DFT results

compound & symmetry & case & theory & result \\
\hline
Cu$_2$O with 10^16.1 lithium dopant atoms per cubic centimetre, synthesized at 1100 °C with the anion share set to 1 & - & - & our DFT code (r²SCAN) & acceptor ionization energy E$_A$ 0.145 eV; log₁₀ solid solubility (cm⁻³) 21.00 \\
carbon defect in GaN & - & - & HSE06 multiphonon capture (equal parabolas, linear coupling) plus radiative capture & log₁₀ of the hole capture coefficient C$_p$ -6.47 cm³/s \\
SrPtGe$_3$ & No. 107 & - & r²SCAN+rVV10 & E$_{form}$ -0.67 eV per atom \\
WS2, doped with 10^20 cm⁻³ Nb, grown at 1100 °C with anion share 0.3 & - & - & VASP (PBEsol) & log10 of the p-type carrier density in 1/cm³ 20.00; acceptor ionization energy E$_A$ 0.110 eV; log₁₀ solid solubility (cm⁻³) 20.65; dopant supersaturation -0.413 eV \\
GeH2[N(CH3)2]2 precursor at 100 °C & - & - & PySCF (B3LYP, small basis) & transition-state energy on oxide 0.20 eV; reaction energy on oxide -0.50 eV; base-10 logarithm of the selectivity for oxide 9.24; base-10 logarithm of the coverage fraction on the slower surface -8.75 \\
Si: silicon with 1 As added and 3 Si removed, in charge state −2, structure 33fcff & - & - & our DFT code (PBEsol) & E − E$_{initial}$ -0.80 eV \\
YbAu2 & Imma & - & r²SCAN+rVV10 & E$_{form}$ -0.80 eV per atom \\
PaIr$_3$B$_2$ & No. 12 & - & DFT-r2SCAN & theoretical E$_{gap}$ 0.00 eV \\
MgBeC & No. 129 & - & DFT-r2SCAN & shear elastic modulus 119 GPa; elastic modulus (E) 279 GPa \\
NiAs-type PtSn(10-10) surface & No. 194 & - & DFT-PBE & vacuum work function 4.31 eV \\
ZrPd & No. 129 & - & DFT-r2SCAN & net magnetic moment μ 0.00 μ_B/atom \\
ThB$_2$ & No. 191 & - & DFT-PBE & density 10.38 g/cm3; formation energy with respect to competing phases 61 meV/atom; E$_{coh}$ 6.72 eV per atom; electronic DOS g(E$_F$) 0.28 per eV per atom \\
Lu$_2$O$_2$S(01-11) surface & No. 164 & - & DFT-r2SCAN & ionisation energy 5.49 eV \\
Ir$_3$S$_8$ & No. 148 & - & DFT-r2SCAN & E$_{form}$ -0.44 eV per atom \\
AlAsO$_4$ & No. 155 & - & QSGW & theoretical E$_{gap}$ 8.93 eV \\
RbGa(HPO$_3$)$_2$ & No. 164 & - & DD-r²SCANH with spin-orbit coupling & DD-r²SCANH direct–fundamental gap difference E$_g$,dir − E$_g$ 0.00 eV \\
CoAl$_3$O$_6$(10-11) surface & No. 148 & without spin polarization & DFT-r2SCAN & γ$_{surf}$ 2.51 J m-2 \\
Yb$_3$SiO(210) surface & No. 62 & - & r²SCAN+rVV10 & γ$_{surf}$ 1.40 J m-2 \\
V$_7$W$_3$Si$_6$ & No. 189 & - & DFT-r2SCAN & E$_{form}$ -0.50 eV per atom \\
Si5Ge3 on GaIn3As4 at −1.2% strain, cation first & - & - & DFT-PBEsol & abs(ε$_{barrier}$) 6.95 % \\
Sr$_3$Cu$_2$Au$_2$ & No. 71 & - & DFT-PBE & net magnetic moment μ 0.00 μ_B/atom \\
Heusler YCu$_2$In(110) surface & - & - & DFT-PBE & γ$_{surf}$ 1.19 J m-2 \\
CrGeTe$_2$ & No. 123 & - & r²SCAN+rVV10 & E$_{form}$ -0.17 eV per atom \\
BaYGa2 & Pmmn & - & DFT-PBE & V/N 30.6 Å3/atom \\